Computed values

## orthorhombic ScVF7 (Cmcm)
r2SCAN+U results
average net Bader charge per Sc atom: 2.31 e
average net Bader charge per V atom: 2.47 e
average net Bader charge per F atom: -0.68 e

## rhombohedral Tl2AgCo3F12 (R-3m)
r2SCAN+U results
average net Bader charge per Tl atom: 0.93 e
average net Bader charge per Ag atom: 0.86 e
average net Bader charge per Co atom: 1.99 e
average net Bader charge per F atom: -0.72 e

## tetragonal ordered SrTe0.8S0.2 (I4/mmm)
r2SCAN+rVV10 results
average net Bader charge per Sr atom: 1.49 e
average net Bader charge per Te atom: -1.47 e
average net Bader charge per S atom: -1.56 e

## K2GdF6 (P-62m)
r2SCAN meta-GGA results
average net Bader charge per K atom: 0.90 e
average net Bader charge per Gd atom: 2.36 e
average net Bader charge per F atom: -0.69 e

## orthorhombic MnFe (Imma)
r2SCAN meta-GGA results
average net Bader charge per Mn atom: 0.18 e
average net Bader charge per Fe atom: -0.18 e

## Sc2TiRu2 (Cmmm)
r2SCAN meta-GGA results
average net Bader charge per Sc atom: 1.16 e
average net Bader charge per Ti atom: 1.44 e
average net Bader charge per Ru atom: -1.88 e

## rhombohedral CaSn2I6 (R-3m)
r2SCAN+rVV10 results
average net Bader charge per Ca atom: 1.52 e
average net Bader charge per Sn atom: 0.96 e
average net Bader charge per I atom: -0.57 e

## trigonal Li3HF2 (P3m1)
r2SCAN meta-GGA results
average net Bader charge per Li atom: 0.89 e
average net Bader charge per H atom: -0.85 e
average net Bader charge per F atom: -0.92 e

## trigonal RbSrGaF6 (P312)
r2SCAN meta-GGA results
average net Bader charge per Rb atom: 0.93 e
average net Bader charge per Sr atom: 1.72 e
average net Bader charge per Ga atom: 2.19 e
average net Bader charge per F atom: -0.81 e

## triclinic C8H24F6N7NiP (P-1)
r2SCAN+rVV10 results
average net Bader charge per Ni atom: 1.21 e
average net Bader charge per C atom: 0.31 e
average net Bader charge per P atom: 3.99 e
average net Bader charge per N atom: -0.73 e
average net Bader charge per H atom: 0.10 e
average net Bader charge per F atom: -0.83 e

## tetragonal TiGeO4 (I-4m2)
r2SCAN meta-GGA results
average net Bader charge per Ti atom: 2.36 e
average net Bader charge per Ge atom: 2.59 e
average net Bader charge per O atom: -1.24 e

## monoclinic Ba5Ag2Au (C2/c)
r2SCAN meta-GGA results
average net Bader charge per Ba atom: 0.97 e
average net Bader charge per Ag atom: -1.62 e
average net Bader charge per Au atom: -1.60 e